We ran r2SCAN molecular dynamics on the recoil ejection of Ni from the surface of bare NiSi(010), in the setting Pnma, whose b is the shortest axis (outward normal kick of 7.637 eV, Ni site with 3 Ni-Ni and 4 Ni-Si bonds to the surface, 0.03 Å down from the uppermost atom, 1.13 nm² surface cell at 0 K, one trajectory) and found that its Ni kinetic energy perpendicular to the surface at 109.9 fs is 0.93 eV, its Ni kinetic energy perpendicular to the surface at 141.7 fs is 0.54 eV and its Ni kinetic energy perpendicular to the surface at 185.42 fs is 0.25 eV.